| Formula | Symmetry | Case | Method | Remark | Result |
|---|---|---|---|---|---|
| La7In | Fm-3m | - | LDA | - | mean density of states in a window of roughly ±0.4 eV centred on E$_{F}$ 1.311 states/eV per atom |
| rhombohedral PdTe | R3m, rhombohedral | - | HSE06 | - | mean density of states in a window of roughly ±0.4 eV centred on E$_{F}$ 0.360 states/eV per atom |
| tetragonal Pt$_{3}$Al | P4/mbm, tetragonal | - | GAM | - | mean density of states in a window of roughly ±0.4 eV centred on E$_{F}$ 0.583 states/eV per atom |
| Mg2Pd4AuBi | R-3m | neutral Au vacancy, 32-atom cell | r2SCAN | - | mean density of states in a window of roughly ±0.4 eV centred on E$_{F}$ 0.383 states/eV per atom |
| LaCoNiAs2 | Cmme | Ga substituting for As (4-fold site), 1 in 12 | HSE06 | - | mean density of states in a window of roughly ±0.4 eV centred on E$_{F}$ 0.393 states/eV per atom |
| monoclinic LaY$_{5}$PSb$_{5}$ | Cm, monoclinic | - | PBEsol | - | mean density of states in a window of roughly ±0.4 eV centred on E$_{F}$ 0.193 states/eV per atom; La$_{6}$PSb$_{5}$–Y$_{6}$PSb$_{5}$ mixing energy (C2/m endmembers as reference) 4.465 meV/atom |
| hexagonal Ta$_{5}$As$_{2}$P$_{3}$ | P$\bar{6}$m2, hexagonal | Si-on-As substitution (SiAs), 1 of 6 replaced | PBEsol | doubtful | mean density of states in a window of roughly ±0.4 eV centred on E$_{F}$ 0.326 states/eV per atom |
| Zr4Ni8AlGaSb2 | C2/m | - | r2SCAN | - | mean density of states in a window of roughly ±0.4 eV centred on E$_{F}$ 0.505 states/eV per atom; Zr$_{2}$Ni$_{4}$GaSb–Zr$_{2}$Ni$_{4}$AlSb mixing energy (P$\bar{3}$m1 endmembers as reference) -0.278 meV/atom |
| monoclinic Ge$_{10}$Si$_{5}$C | Pm, monoclinic | neutral Si-on-C antisite defect (SiC), 64-site supercell | r2SCAN | - | mean density of states in a window of roughly ±0.4 eV centred on E$_{F}$ 0.060 states/eV per atom |
| cubic RhPtSi | F$\bar{4}$3m, cubic | Ir-on-Pt substitution (IrPt), 1 of 8 replaced | MS-B86bl | - | mean density of states in a window of roughly ±0.4 eV centred on E$_{F}$ 0.355 states/eV per atom |
| La2NiZn3 | Pmm2 | - | BEEF-vdW | - | mean density of states in a window of roughly ±0.4 eV centred on E$_{F}$ 0.892 states/eV per atom |
| tetragonal BaMg$_{6}$Ag$_{2}$ | P4/mmm, tetragonal | In-on-Mg substitution (InMg) (site 2 of 3), 8.33% In doping | r2SCAN-L | - | mean density of states in a window of roughly ±0.4 eV centred on E$_{F}$ 0.487 states/eV per atom |